{"formula": "gas-phase dissociation Ru(allyl)I(CO) → Ru(allyl)(CO) + I", "xc": "r2SCAN-D4//ωB97X-D3(BJ)", "remark": "not checked against measurements", "bond cleavage energy at 0 K [eV]": 3.05}
{"formula": "NH2/NH-terminated β-Si3N4(0001) (6.0 NH2 nm⁻², 6.0 NH nm⁻²)", "case": "reaction N-Hf(NH2)(NMe2)2* + NH3 → N-Hf(NH2)2(NMe2)* + HNMe2 (co-reactant's ligand exchange; following N-H* + Hf(NMe2)4 → N-Hf(NMe2)3* + HNMe2 and then N-Hf(NMe2)3* + NH3 → N-Hf(NH2)(NMe2)2* + HNMe2; the grafted Hf is bonded to one NH and one NH2 of the surface), 1.50 nm² simulation cell", "xc": "r2SCAN+rVV10", "remark": "not checked against measurements", "ΔE_ads before reaction (negative if bound) [eV]": -0.59, "reaction energy ΔE, separated reactants → separated products [eV]": 0.34, "reaction energy from separated reactants to separated products, best site found [eV]": 0.17, "E(adsorbed products) − E(separated reactants), before desorption [eV]": -0.18, "energy needed to release the adsorbed product into the gas phase [eV]": 0.52}
{"formula": "HZO", "sg": "Pc", "case": "vacancy–H defect pair (V(Zr)–H(i)), polar orthorhombic phase, Hf and Zr in alternate (001) planes, charge -1, C1 symmetry, local vibrational mode: the 2nd highest of 3, a bend or wag of H across its bond to O", "xc": "HSE06 at r2SCAN's lattice", "ω_harm [cm-1]": 1031}
{"formula": "gas-phase reaction AlH(CH3)F → Al(CH3)F + H", "xc": "a collision-limit estimate on ωB97M-V//PBE0-D3(BJ) with Lindemann falloff", "remark": "not checked against measurements", "lg(k_upper / s⁻¹) at 300 °C, 100 Pa of N2": -16.4}
{"formula": "IGZO", "sg": "P2/m", "case": "Ga–vacancy defect pair (Ga(Zn)–V(Zn)), Ga and Zn ordered in rows, charge 0, spin 1/2, about Cs symmetry, nucleus: Zn with 4 O at 1.96 to 2.02 Å, 4.38 Å from the atom with the most spin", "xc": "DD-PBE0 on HSE06 geometries", "remark": "this charge is never the stable one; the isotropic part lacks core polarization", "isotropic part of the zinc-67 hyperfine coupling [MHz]": -2.02, "Zn-67 anisotropic HFCC A_dip (A∥ = A_iso + 2A_dip) [MHz]": 0.31}
{"formula": "HI on Si-terminated tetragonal WSi2(112)", "xc": "rev-vdW-DF2", "remark": "some starts fell apart, so it may be short-lived", "change in zero-point vibrational energy (ZPVE) upon adsorption [eV]": 0.02, "q_Bader(ads) [e]": -0.04, "ΔΦ_ads at an area of 1.24 nm² per adsorbate [eV]": -0.02, "highest unscaled harmonic adsorbate frequency ω_max [cm-1]": 1732}
{"formula": "aqueous cleavage of the Si-N bond of Si(NH2)3-N(SiH3)2 (a cluster model of silicon nitride) by acetic acid", "case": "3 extra explicit H2O, [etchant] = 1 M, associative pathway", "xc": "LC-ωPBE-D3(BJ)/SMD//B3LYP-D4", "remark": "this method missed its lab check; the change with temperature is unreliable; probably overstates the barrier, as another protonated group would leave first; ωB97M-V's Si-N barriers are far below those from measured etch rates", "log10 k (Eyring, per bond, k in s⁻¹, 80 °C, 1 M etchant)": -3.8}
{"formula": "N/Ti-terminated TiN(100) with adsorbed CO2", "xc": "rev-vdW-DF2", "change in zero-point vibrational energy (ZPVE) upon adsorption [eV]": 0.04, "q_Bader(ads) [e]": -0.52, "ΔΦ_ads at an area of 1.07 nm² per adsorbate [eV]": 0.87, "highest unscaled harmonic adsorbate frequency ω_max [cm-1]": 1489}
{"formula": "gas-phase dissociative ionization e⁻ + Ti(NMe2)2(OH)2 → Ti(NMe2)(OH)2 + NMe2⁺ + 2 e⁻", "xc": "PBE0-D3(BJ)//ωB97X-D3(BJ)", "remark": "not checked against measurements; a ground state's spin is unsure; the ion is taken intact, though it has a lower isomer", "thermodynamic threshold (T = 0 K) [eV]": 11.65}
{"formula": "an isolated pair of neutral C and Ir atoms", "case": "lowest electronic state found, head-on collision, by centre-of-mass energy", "xc": "scalar-relativistic CCSD(T)", "remark": "not checked against measurements; lacks spin-orbit coupling, which matters here", "apsis of the collision at 1 eV [Å]": 1.268, "apsis of the collision at 3 eV [Å]": 1.236, "apsis of the collision at 10 eV [Å]": 1.155, "apsis of the collision at 30 eV [Å]": 1.024, "apsis of the collision at 100 eV [Å]": 0.835}
{"formula": "zinc oxide", "case": "Ru replacing Zn (Ru(Zn)), charge +3, spin 1/2, about Cs symmetry, nucleus: Zn with 4 O at 1.96 to 2.08 Å, 3.42 Å from the atom with the most spin", "xc": "DD-PBE0 on HSE06 geometries", "remark": "the isotropic part lacks core polarization", "isotropic part of the zinc-67 hyperfine coupling [MHz]": 3.41, "Zn-67 anisotropic HFCC A_dip (A∥ = A_iso + 2A_dip) [MHz]": 0.86}
{"formula": "elementary step C2H4* + * → CH2CH* + H* on RuAl(100) with Al termination", "xc": "r2SCAN+rVV10//rev-vdW-DF2", "remark": "the same calculation in rev-vdW-DF2 missed its lab check", "activation energy (E_a) relative to the adsorbed reactant state [eV]": 1.04, "energy of the activated complex relative to the reactant in the gas phase [eV]": 0.23}